Calculations on tetragonal BaLaBiTe in P4/mmm, no. 123 (temperature: 300) with HSE06 yield a BTE-calculated κ_latt in the direction of easiest heat flow at room temperature (DFT-HSE06) of 4.49 W m-1 K-1, an isotropic average of κl at room temperature in the absence of isotopic disorder (HSE06 Boltzmann transport calculation) of 4.43 W m-1 K-1, a Γ_4ph/Γ_total of heat-carrying phonons (HSE06, 300 K) of 21 %, a MFP below which phonons contribute 50% of κ_lat at room temperature (HSE06, BTE) of 26.5 nm, a κph(300 K) along a from HSE06 Boltzmann transport calculations of 4.49 W m-1 K-1 and a κL along b at room temperature (BTE, HSE06) of 4.49 W m-1 K-1. With HSE06, we obtain for orthorhombic HgGa2O4 in Pnma, no. 62 (temperature: 300) a BTE-calculated κ_latt in the direction of easiest heat flow at room temperature (DFT-HSE06) of 13.05 W m-1 K-1, an isotropic average of κl at room temperature in the absence of isotopic disorder (HSE06 Boltzmann transport calculation) of 7.04 W m-1 K-1, a fractional four-phonon scattering rate Γ4/Γ_tot of heat-carrying phonons at room temperature from the HSE06 Boltzmann transport equation (BTE) of 6.0 %, a MFP below which phonons contribute 50% of κ_lat at room temperature (HSE06, BTE) of 24.1 nm, a κph(300 K) along a from HSE06 Boltzmann transport calculations of 4.25 W m-1 K-1 and a κL along b at room temperature (BTE, HSE06) of 13.05 W m-1 K-1. Calculations on trigonal CsNi3ScHf2Te6 in P31m, no. 157 (temperature: 300) with HSE06 yield a BTE-calculated κ_latt in the direction of easiest heat flow at room temperature (DFT-HSE06) of 1.93 W m-1 K-1, an isotropic average of κl at room temperature in the absence of isotopic disorder (HSE06 Boltzmann transport calculation) of 1.36 W m-1 K-1, a fractional four-phonon scattering rate Γ4/Γ_tot of heat-carrying phonons at room temperature from the HSE06 Boltzmann transport equation (BTE) of 10.0 %, a MFP below which phonons contribute 50% of κ_lat at room temperature (HSE06, BTE) of 18.9 nm, a κph(300 K) along a from HSE06 Boltzmann transport calculations of 1.93 W m-1 K-1 and a κL along b at room temperature (BTE, HSE06) of 1.93 W m-1 K-1. With HSE06, we obtain for MgO in Fm-3m (temperature: 300, grain: 20) a BTE-calculated κ_latt in the direction of easiest heat flow at room temperature (DFT-HSE06) of 54.43 W m-1 K-1, an isotropic average of κl at room temperature in the absence of isotopic disorder (HSE06 Boltzmann transport calculation) of 61.20 W m-1 K-1, a fractional four-phonon scattering rate Γ4/Γ_tot of heat-carrying phonons at room temperature from the HSE06 Boltzmann transport equation (BTE) of 10.0 %, a MFP below which phonons contribute 50% of κ_lat at room temperature (HSE06, BTE) of 42.0 nm, a κph(300 K) along a from HSE06 Boltzmann transport calculations of 54.43 W m-1 K-1 and a κL along b at room temperature (BTE, HSE06) of 54.43 W m-1 K-1. When it is measured, the thermal conductivity is 37.7 W/(m K) (cubic, 311 K). Calculations on orthorhombic ZrSnO4 in Cmmm, no. 65 (temperature: 300) with HSE06 yield a BTE-calculated κ_latt in the direction of easiest heat flow at room temperature (DFT-HSE06) of 40.97 W m-1 K-1, an isotropic average of κl at room temperature in the absence of isotopic disorder (HSE06 Boltzmann transport calculation) of 31.22 W m-1 K-1, a fractional four-phonon scattering rate Γ4/Γ_tot of heat-carrying phonons at room temperature from the HSE06 Boltzmann transport equation (BTE) of 3.5 %, a MFP below which phonons contribute 50% of κ_lat at room temperature (HSE06, BTE) of 64.0 nm, a κph(300 K) along a from HSE06 Boltzmann transport calculations of 25.61 W m-1 K-1 and a κL along b at room temperature (BTE, HSE06) of 24.41 W m-1 K-1. With HSE06, we obtain for monoclinic Lu3Cu6ScIn2O12 in C2/m, no. 12 a BTE-calculated κ_latt in the direction of easiest heat flow at room temperature (DFT-HSE06) of 18.15 W m-1 K-1 and a fraction of bulk lattice thermal conductivity retained at a grain size of 50 nm at room temperature (HSE06) of 31 %. Calculations on trigonal ScAlTeO6 in P-31c, no. 163 with HSE06 yield a BTE-calculated κ_latt in the direction of easiest heat flow at room temperature (DFT-HSE06) of 14.16 W m-1 K-1. Calculations on tetragonal ZnGeTeO6 in P4_2nm, no. 102 (temperature: 300) with HSE06 yield a BTE-calculated κ_latt in the direction of easiest heat flow at room temperature (DFT-HSE06) of 15.89 W m-1 K-1, an isotropic average of κl at room temperature in the absence of isotopic disorder (HSE06 Boltzmann transport calculation) of 15.99 W m-1 K-1, a fractional four-phonon scattering rate Γ4/Γ_tot of heat-carrying phonons at room temperature from the HSE06 Boltzmann transport equation (BTE) of 4.5 %, a MFP below which phonons contribute 50% of κ_lat at room temperature (HSE06, BTE) of 70.3 nm, a κph(300 K) along a from HSE06 Boltzmann transport calculations of 15.33 W m-1 K-1 and a κL along b at room temperature (BTE, HSE06) of 15.33 W m-1 K-1. With HSE06, we obtain for hexagonal delafossite copper scandium oxide (temperature: 300) a BTE-calculated κ_latt in the direction of easiest heat flow at room temperature (DFT-HSE06) of 49.41 W m-1 K-1, an isotropic average of κl at room temperature in the absence of isotopic disorder (HSE06 Boltzmann transport calculation) of 33.39 W m-1 K-1, a fractional four-phonon scattering rate Γ4/Γ_tot of heat-carrying phonons at room temperature from the HSE06 Boltzmann transport equation (BTE) of 7.9 %, a MFP below which phonons contribute 50% of κ_lat at room temperature (HSE06, BTE) of 137.1 nm, a κph(300 K) along a from HSE06 Boltzmann transport calculations of 24.03 W m-1 K-1 and a κL along b at room temperature (BTE, HSE06) of 24.03 W m-1 K-1.